With non-SCC DFTB (tight binding), we obtain for beta-cristobalite silicon dioxide in Fd-3m (under biaxial strain of +0.5% in the (111) plane) a lowest zone-centre optic mode frequency (negative when imaginary) of -93.49 cm-1.
With PET-MAD-S 1.6 (machine-learned potential), we obtain for YNbC2 in R-3m a lowest zone-centre optic mode frequency (negative when imaginary) of 80.04 cm-1.
Calculations on an isolated sheet of ordered Mg0.5Cd0.5Cl2 (ΔL/L_0 = +4% along the in-plane direction orthogonal to a shortest lattice vector, other dimensions clamped) with GGA-PBEsol yield a lowest zone-centre optic mode frequency (negative when imaginary) of 68.62 cm-1.
With PET-OMat-S (machine-learned potential), we obtain for orthorhombic RuCoNi2Si8 in Cmmm a lowest zone-centre optic mode frequency (negative when imaginary) of 85.41 cm-1.
With MACE-MPA-0 (machine-learned potential), we obtain for pyrochlore Hg2Ta2O7 a lowest zone-centre optic mode frequency (negative when imaginary) of 30.37 cm-1.
With GGA-PBE, we obtain for titanium mononitride (under biaxial strain of +2.4% in the (001) plane) a lowest zone-centre optic mode frequency (negative when imaginary) of 433.9 cm-1.
With MACE-MPA-0 (machine-learned potential), we obtain for tetragonal ordered Cd0.5Zn0.5Te in P-4m2 (-1.5% axial strain along [100] at fixed cross-section) a lowest zone-centre optic mode frequency (negative when imaginary) of 38.23 cm-1.
With GGA-PBEsol, we obtain for rhombohedral ordered RuGe0.25Si0.75 in R3 (under biaxial strain of +2% in the (0001) plane) a lowest zone-centre optic mode frequency (negative when imaginary) of 142.8 cm-1.